First-principles data

Ca11Al14O32 (C2), (31-2) surface by r2SCAN (remark: may be polar) -> surface energy 1.31 J/m²
Au2Zn (P-3m1), (01-12) surface by r2SCAN -> surface energy 0.77 J/m²
AlHgPd(001) surface (P4mm) by r2SCAN -> surface energy 0.47 J/m²
LaNiIrAs2 (P4/nmm), (100) surface, no spin by r2SCAN -> surface energy 0.96 J/m²
Ge3O12Te2(0001) surface (R-3) by r2SCAN -> surface energy 1.02 J/m²
InLa5Se4(100) surface (I4/m) by r2SCAN+rVV10 -> surface energy 0.91 J/m²
Mg10Ni3O16(20-1) surface (C2/m), nonmagnetic calculation by r2SCAN (remark: may be polar) -> surface energy 1.56 J/m²
CuGaSeTe(20-1) surface (Cc) by r2SCAN+rVV10 -> surface energy 0.52 J/m²
C7Sc6Ta2(111) surface (C2/m) by r2SCAN -> surface energy 1.81 J/m²
Cu3LiPt5(201) surface (Pmmm) by r2SCAN -> surface energy 1.65 J/m²
molybdenum ditelluride(0001) surface (P-62c) by r2SCAN+D4 -> surface energy 0.13 J/m²
Fe3Ga4(11-1) surface (C2/m) by r2SCAN -> surface energy 1.45 J/m²